compound; space group; system; functional; result
orthorhombic Ag2CuInS4; Fmm2, No. 42; -; vdW-DF-cx; mean density of states in a window of roughly ±0.4 eV centred on EF 0.616 states/eV per atom
PdPt3Si4; P-1; -; vdW-DF3-opt1; mean density of states in a window of roughly ±0.4 eV centred on EF 0.251 states/eV per atom
monoclinic Zr2Ti2Si3GeTe4; Pm, No. 6; -; DFT (PBEsol); "mean density of states in a window of roughly ±0.4 eV centred on EF 0.266 states/eV per atom; total energy with respect to the Fmm2-ordered phase 4.898 meV atom⁻¹"
Cu3AsSe4; Pmm2; -; PBEsol+D3(BJ); mean density of states in a window of roughly ±0.4 eV centred on EF 0.553 states/eV per atom
tetragonal Ba3Bi2O7; I4/mmm, No. 139; +3% (001) biaxial strain; DFT (PBEsol); "mean density of states in a window of roughly ±0.4 eV centred on EF 0.154 states/eV per atom; strain energy Es 17.22 meV atom⁻¹; mean in-plane stress σ∥ (positive = tensile) 5.101 GPa"
rhombohedral UCo3; R-3m, No. 166; +4.5% (0001) biaxial strain; r2SCAN-L; mean density of states in a window of roughly ±0.4 eV centred on EF 1.816 states/eV per atom
monoclinic Y6As2SbBi3; C2/m, No. 12; under 4 GPa; r2SCAN meta-GGA; mean density of states in a window of roughly ±0.4 eV centred on EF 0.130 states/eV per atom
orthorhombic CaMn2O5; Pmmn, No. 59; at the lattice parameters of CaV2O5; BEEF-vdW; "mean density of states in a window of roughly ±0.4 eV centred on EF 0.173 states/eV per atom; spin polarization near EF 73.39 %; largest single-site spin moment (m_max) 2.624 μB"
orthorhombic Pt3Ir2PdNi6; Pmm2, No. 25; -; r2SCAN meta-GGA; "mean density of states in a window of roughly ±0.4 eV centred on EF 1.118 states/eV per atom; spin polarization near EF -46.11 %; largest single-site spin moment (m_max) 0.879 μB"
Rh4Co6NiRu; P-1; -; HSE12s; "mean density of states in a window of roughly ±0.4 eV centred on EF 0.344 states/eV per atom; spin polarization near EF -30.87 %; largest single-site spin moment (m_max) 2.373 μB"
tetragonal TaWNb2Si4P4; I4mm, No. 107; -; SG4; mean density of states in a window of roughly ±0.4 eV centred on EF 0.238 states/eV per atom
PdFeOTe; Pmmn; spins 90° spiral; optB86b-vdW; "mean density of states in a window of roughly ±0.4 eV centred on EF 0.890 states/eV per atom; largest single-site spin moment (m_max) 2.913 μB; relative energy ΔE (FM start = 0) 130.5 meV per Fe atom"
HfZr3Si8; Cm; Imm2 order; r2SCAN meta-GGA; "mean density of states in a window of roughly ±0.4 eV centred on EF 0.252 states/eV per atom; total energy with respect to the Cm-ordered phase -0.044 meV atom⁻¹"
tetragonal HfScIr2; P42/mmc, No. 131; -; WC; mean density of states in a window of roughly ±0.4 eV centred on EF 0.701 states/eV per atom
trigonal TaNb2MoCo8; P3m1, No. 156; under 2.5 GPa; PBEsol+SOC; "mean density of states in a window of roughly ±0.4 eV centred on EF 1.494 states/eV per atom; largest single-site spin moment (m_max) 0.315 μB; magnitude of the largest atomic orbital magnetic moment 0.023 μB"
cubic Co5NiSe8; F-43m, No. 216; at the lattice parameters of Co5NiS8; HSE06 hybrid DFT; mean density of states in a window of roughly ±0.4 eV centred on EF 0.303 states/eV per atom